r²SCAN run on LaPd2F8 (C2/m, No. 12), point defect Rh_Pd, 1/6 substitution finished: net spin moment of the cell = 0.000 μB, largest spin moment on one atom = 0.413 μB
r²SCAN run on KTaO3 (C2/m), Hf substituting for Ta, 1 in 6 finished: net spin moment of the cell = 1 μB, largest spin moment on one atom = 0.503 μB
rVV10 run on Hf2TiSnS8 (P3m1, No. 156), neutral point defect V_S (site 8 of 8), periodic cell with 36 atoms (remark: doubtful) finished: net spin moment of the cell = 0.118 μB, largest spin moment on one atom = 0.013 μB
r²SCAN+rVV10 run on Ba2CuF6 (Cmce), neutral F vacancy (3-fold site), 36-atom cell finished: net spin moment of the cell = 3 μB, largest spin moment on one atom = 0.696 μB
r²SCAN+D3(BJ)-ATM run on Be2Zn3SSe4 (I-4m2, No. 119), point defect As_S, 1/5 substitution finished: net spin moment of the cell = 1 μB, largest spin moment on one atom = 0.303 μB
PBEsol run on Ga2Al2NP3 (P3m1, No. 156), neutral point defect N_Al (next to 4 P), periodic cell with 32 atoms (remark: doubtful) finished: net spin moment of the cell = 0.222 μB, largest spin moment on one atom = 0.023 μB
optB88-vdW run on Ba3In2O5Se (P4/mmm, No. 123), point defect P_Se, 1/4 substitution finished: net spin moment of the cell = 1.062 μB, largest spin moment on one atom = 0.674 μB
rVV10 run on Bi2OSF2 (Pmc21), Ti substituting for Bi (7-fold site), 1 in 8 finished: net spin moment of the cell = 1 μB, largest spin moment on one atom = 0.200 μB
BEEF-vdW run on LaBiAl2O6 (Imm2, No. 44), point defect Si_Bi, 1/4 substitution finished: net spin moment of the cell = 0.999 μB
r²SCAN run on CsLi2Sb (Pmmn, No. 59), point defect Sn_Sb, 1/8 substitution finished: net spin moment of the cell = 1 μB, largest spin moment on one atom = 0.252 μB
r²SCAN run on Ga2S3 (Cm, No. 8), point defect Ge_Ga (site 4 of 4), 1/12 substitution finished: net spin moment of the cell = 1 μB, largest spin moment on one atom = 0.188 μB
BEEF-vdW run on Mn6Co6WGe5 (P-62m, No. 189), far configuration (remark: doubtful: the cell, or its vacuum, may be too small for this result) finished: net spin moment of the cell = 30.67 μB
LDA run on ordered In0.25Al0.75P0.5As0.5 (P3m1, No. 156), point defect Se_P (next to 1 Al and 3 In), 1/18 substitution (remark: doubtful: the moment doesn't fit the electron count, so bands are partly filled on this k-mesh) finished: net spin moment of the cell = 0.540 μB, largest spin moment on one atom = 0.007 μB
AM05 run on KSn2I5 (Fmmm, No. 69), point defect Al_Sn, 1/8 substitution finished: net spin moment of the cell = 1.001 μB, largest spin moment on one atom = 0.194 μB
SCAN run on Li3TaO4 (P2/c, No. 13), neutral point defect V_Li (site 4 of 6), periodic cell with 48 atoms finished: net spin moment of the cell = 1 μB, largest spin moment on one atom = 0.358 μB
r²SCAN run on CdSiP2 (I-42d), Mn substituting for Si, 1 in 10 finished: net spin moment of the cell = 3 μB, largest spin moment on one atom = 3.377 μB
r²SCAN run on 6H-ZnS (P63mc), Pt substituting for Zn (site 1 of 3), 4.17% Pt (remark: doubtful: the moment doesn't fit the electron count, so bands are partly filled on this k-mesh) finished: net spin moment of the cell = 1.778 μB, largest spin moment on one atom = 0.762 μB
LDA run on NaHgPO4 (Cmcm, No. 63), point defect Ge_P, 1/4 substitution finished: net spin moment of the cell = 0.964 μB, largest spin moment on one atom = 0.185 μB
r²SCAN run on TaVPt6 (P4/mmm, No. 123), neutral vanadium-on-Ta antisite, periodic cell with 32 atoms (remark: doubtful) finished: net spin moment of the cell = 9.18 μB
HSE06+D3(BJ) run on ordered VPtS0.5Se3.5 (Pm, No. 6), point defect Te_Se (site 2 of 7), 1/14 substitution finished: net spin moment of the cell = 4 μB, largest spin moment on one atom = 1.332 μB
PBEsol run on Cs2VF4 (I4/mmm, No. 139), point defect S_F (next to 1 V), 1/20 substitution (remark: not the ground state) finished: net spin moment of the cell = 14 μB, largest spin moment on one atom = 2.227 μB
r²SCAN+D3(BJ) run on Bi3SbSeTe5 (Cm, No. 8), neutral point defect V_Bi (site 1 of 3), periodic cell with 30 atoms (remark: doubtful) finished: net spin moment of the cell = 0.336 μB, largest spin moment on one atom = 0.090 μB
r²SCAN+rVV10 run on α-SnS (Pnma), Ir substituting for Sn, 1 in 16 finished: net spin moment of the cell = 1 μB, largest spin moment on one atom = 0.439 μB
r²SCAN run on Mg2Zn4S5Te (P3, No. 143), neutral point defect V_Zn (next to 3 S and 1 Te), periodic cell with 36 atoms finished: net spin moment of the cell = 2 μB, largest spin moment on one atom = 0.406 μB
r²SCAN run on inverse spinel Mg2TiO4 (Imma, No. 74), point defect N_O (next to 3 Mg and 1 Ti), 1/16 substitution finished: net spin moment of the cell = 1 μB, largest spin moment on one atom = 0.547 μB
r²SCAN run on thortveitite-type Sc2Ge2O7 (C2/m), W substituting for Sc, 1 in 8 finished: net spin moment of the cell = 3 μB
r²SCAN+D4 run on Ga2AlBN4 (P-42m, No. 111), neutral point defect V_N, periodic cell with 32 atoms finished: net spin moment of the cell = 1 μB, largest spin moment on one atom = 0.169 μB
r²SCAN+rVV10 run on CuGaBr4 (I-4, No. 82), point defect Sn_Ga, doped with 20% tin (remark: doubtful: it relaxed to a cell whose proportions differ from the given one's by over 8%) finished: net spin moment of the cell = 1 μB, largest spin moment on one atom = 0.164 μB
r²SCAN+D3(BJ) run on Mg4SeTe3 (R3m), Bi substituting for Se, 1 in 4 finished: net spin moment of the cell = 1 μB, largest spin moment on one atom = 0.450 μB
LDA run on MgPt3O8 (R-3m, No. 166), neutral point defect Cu_i, periodic cell with 48 atoms (remark: doubtful) finished: net spin moment of the cell = 0.078 μB, largest spin moment on one atom = 0.004 μB
HLE16 run on cubic BaSnO3 (Pm-3m), Ag substituting for Sn, 1 in 7 finished: net spin moment of the cell = 1 μB, largest spin moment on one atom = 0.245 μB
BEEF-vdW run on Tl3CoCl5 (I4/mcm, No. 140), point defect Cd_Tl (8-fold site), 1/12 substitution finished: net spin moment of the cell = 11 μB, largest spin moment on one atom = 2.335 μB